Calculated properties

Q: What does DFT (PBEsol) give for the (100) surface of LaCoN3 (space group P-1) (12.1 Å film)?
A: The ionisation energy is 2.89 eV.